Simulation summary

O at the Σ19 (116)[1-10] symmetric tilt grain boundary in bcc W, 1.62 solute atoms per nm² | PBEsol (remark: the same calculation in r2SCAN missed its lab check) | strongest-binding-site segregation energy, relative to the most stable site in bulk W (negative if bound): -3.42 eV